AgPt2Nb in P4/mmm, tetragonal by HSE06 -> atomic volume 16 A^3/atom
3R-MoSSe in R3m, rhombohedral, biaxially strained by +0.75% in the (0001) plane by r2SCAN+D3(BJ) -> out-of-plane strain normal to (0001) -0.430 %
BaSr2CaSe4 in Cmmm, -1.5% biaxial strain in the (010) plane by LDA -> atomic volume 28 A^3/atom
CrReB2 in Amm2, orthorhombic by r2SCAN -> lowest q = 0 optical phonon frequency ν_opt (minus sign if imaginary) 193.0 cm-1
YLaRbKS4 in P2/m, monoclinic by r2SCAN -> directionally averaged hole effective mass (harmonic mean) 0.718 m_0, highest Γ-point phonon frequency of the simulation cell 271.4 cm-1
TiW3 in Ama2, orthorhombic, in the W3Mo lattice by r2SCAN -> bulk resistivity at room temperature 89 micro-ohm cm
LuAcO3 in Cm, monoclinic by optB88-vdW (remark: doubtful: it includes the strain energy of another functional's geometry) -> mixing energy relative to Ac2O3 and Lu2O3 in the P-3m1 structure 86.09 meV per atom
MgBaRb2Sb2 in P-4m2, tetragonal by PET-OMAD-S (machine-learned potential) -> atomic volume 41 A^3/atom
SnHf2S4Se2 in P-3m1, trigonal, shear strain of +1.8% between the [0001] and [1-100] directions by rVV10 (remark: without LO-TO splitting) -> highest-frequency Γ mode without LO–TO splitting 308 cm-1
AlCuMo3Nb3 in Pmm2, orthorhombic by PBEsol (remark: doubtful) -> λ 1.300, electron mean free path at 300 K 1.197 nm
WZnCdMgO6 in R3, rhombohedral by EV93 -> theoretical bandgap 3.0 eV
CuGaCl4 in I-4 by r2SCAN (remark: doubtful: it relaxed to a cell whose proportions differ from the given one's by over 8%) -> lowest q = 0 optical phonon frequency ν_opt (minus sign if imaginary) 55.18 cm-1
TiRuAl2 in F-43m by MGGAC -> theoretical smallest valence-to-conduction band gap at the same k-point 0.745 eV
K3CuO2 in Ibam by r2SCAN -> lowest q = 0 optical phonon frequency ν_opt (minus sign if imaginary) 24.48 cm-1
CaF2-type NiSi2 by mBEEF -> density of states N(E) averaged over approximately EF ± 0.2 eV 0.276 states/eV per atom, mean Fermi speed 6.742 10⁵ m/s
TaV2C3 in P-6m2 by PBEsol -> lowest q = 0 optical phonon frequency ν_opt (minus sign if imaginary) 56.07 cm-1